Within GFN1-xTB (tight binding), TaSi4C5 (#156) is found to have a density of states within about 0.4 eV of the Fermi level of 0.275 states/eV per atom.
A Mg-for-Al substitution (Mg_Al) in A15 triniobium aluminide (12.5% Mg doping) was studied in GGA-PBEsol, where its density of states within about 0.4 eV of the Fermi level equals 1.260 states/eV per atom.
A neutral C-on-Si antisite defect (C_Si) (next to 3 C) in Si5C3 (#1) (periodic cell with 32 atoms) was studied in r²SCAN, where its density of states within about 0.4 eV of the Fermi level equals 0.105 states/eV per atom.
Within GGA-PBE, TaNi3 (Pmmn) is found to have a density of states within about 0.4 eV of the Fermi level of 0.634 states/eV per atom.
Cu3CdO4 (#156) was studied in r²SCAN, where its density of states within about 0.4 eV of the Fermi level equals 0.636 states/eV per atom, its spin polarisation near the Fermi level equals -72.04 % and its largest spin moment on one atom equals 0.633 μB.
Within GGA-PBEsol, a neutral Au-on-Th antisite defect (Au_Th) in Al2Au2Th (#129) (periodic cell with 30 atoms) is found to have a density of states within about 0.4 eV of the Fermi level of 0.440 states/eV per atom.
Ta2Zr4HfN7 (#12) was studied in TPSS, where its density of states within about 0.4 eV of the Fermi level equals 0.341 states/eV per atom.
CaNiGeH (P4/nmm) was studied in r²SCAN, where its density of states within about 0.4 eV of the Fermi level equals 0.343 states/eV per atom.
NiCoSi4 (#123) was studied in DFT-LDA, where its density of states within about 0.4 eV of the Fermi level equals 0.208 states/eV per atom.
Within GGA-PBEsol, Bi substituting for Ta (3-fold site) in TaTiN2 (P-6) (11.1% Bi) is found to have a density of states within about 0.4 eV of the Fermi level of 0.347 states/eV per atom.
Within GGA-PBE, AlAg2Sc (#225) is found to have a density of states within about 0.4 eV of the Fermi level of 0.374 states/eV per atom.
A Sb-for-S substitution (Sb_S) (next to 5 S, 2 W and 2 Zr) in WZrS4 (#7) (12.5% Sb doping) was studied in SCAN, where its density of states within about 0.4 eV of the Fermi level equals 0.451 states/eV per atom.
CsCl-type RuAl was studied in GGA-PBEsol, where its density of states within about 0.4 eV of the Fermi level equals 0.755 states/eV per atom.
A Bi-for-W substitution (Bi_W) in MoWTe4 (#11) (substituted fraction x = 1/4) was studied in GGA-PBE, where its density of states within about 0.4 eV of the Fermi level equals 0.443 states/eV per atom.
A Pd-for-Ru substitution (Pd_Ru) (next to 8 Al and 2 Co) in Al8CuCoRu2 (#123) (substituted fraction x = 1/8) was studied in GGA-PBE, where its density of states within about 0.4 eV of the Fermi level equals 0.395 states/eV per atom.
Within r²SCAN, TiZrHfN3 (#44) is found to have a density of states within about 0.4 eV of the Fermi level of 0.394 states/eV per atom.
Within DFT-LDA, an ultrathin sheet of TaS2 (tantalum disulfide) (remark: doubtful) is found to have a density of states within about 0.4 eV of the Fermi level of 0.605 states/eV per atom.
Sn2S2SeTe (#1) was studied in r²SCAN+D3(BJ) (remark: doubtful: the average over energy may be far from the value at the Fermi level itself, and can even change the other way), where its density of states within about 0.4 eV of the Fermi level equals 0.102 states/eV per atom.
Within rev-vdW-DF2, a Sb-for-Si substitution (Sb_Si) (site 1 of 4) in TaTiSi4 (#5) (substituted fraction x = 1/20) is found to have a density of states within about 0.4 eV of the Fermi level of 0.449 states/eV per atom.
A B-for-C substitution (B_C) (site 2 of 2) in ζ-Nb4C3 (substituted fraction x = 1/12) was studied in r²SCAN, where its density of states within about 0.4 eV of the Fermi level equals 0.371 states/eV per atom.
Within PW91, hexagonal close-packed iridium is found to have a density of states within about 0.4 eV of the Fermi level of 1.253 states/eV per atom.
Within WC, MoHfCO (#156) is found to have a density of states within about 0.4 eV of the Fermi level of 0.429 states/eV per atom.
Within rVV10, MoW2TaN4 (#164) is found to have a density of states within about 0.4 eV of the Fermi level of 0.425 states/eV per atom.
NiPd2CoGe4 (#6) was studied in GGA-PBEsol, where its density of states within about 0.4 eV of the Fermi level equals 0.326 states/eV per atom.
An I-for-Te substitution (I_Te) (site 3 of 4) in WTe2 (tungsten ditelluride) (#31) (substituted fraction x = 1/16) was studied in PBE+D3(BJ), where its density of states within about 0.4 eV of the Fermi level equals 0.311 states/eV per atom.
Fe6LiGe4 (#166) was studied in GGA-PBEsol, where its density of states within about 0.4 eV of the Fermi level equals 0.739 states/eV per atom and its largest spin moment on one atom equals 1.849 μB.
Within AM05, A15 AuNb3 is found to have a density of states within about 0.4 eV of the Fermi level of 1.178 states/eV per atom.
A C-for-H substitution (C_H) in fcc niobium dihydride (substituted fraction x = 1/16) was studied in GGA-PBE, where its density of states within about 0.4 eV of the Fermi level equals 0.422 states/eV per atom.
Within GGA-PBEsol, Al10Co3PtRh (#6) is found to have a density of states within about 0.4 eV of the Fermi level of 0.420 states/eV per atom.
Si substituting for Al (10-fold site) in RuCuAl4 (R-3m) (1 in 16) was studied in GGA-PBE, where its density of states within about 0.4 eV of the Fermi level equals 0.382 states/eV per atom.
An In-for-Pt substitution (In_Pt) (4-fold site) in jacutingaite (HgPt2Se3) (substituted fraction x = 1/12) was studied in GGA-PBEsol, where its density of states within about 0.4 eV of the Fermi level equals 0.192 states/eV per atom.
Within r²SCAN, a neutral Sb vacancy (5-fold site) in AgTa2Sb3 (P-4m2) (24-atom cell) is found to have a density of states within about 0.4 eV of the Fermi level of 0.567 states/eV per atom.